DFT results

[harmonic transition-state theory on rev-vdW-DF2] reaction Mo(CH2CHCH2)Cp(CO)* → MoCp(CO)* + CH2CHCH2* on Mo(110) (remark: this method missed its lab check on barriers; close to its periodic image, so may depend on the cell's size): log10 of the reverse rate constant in s⁻¹ at 300 °C, per site at unit coverages = 5.3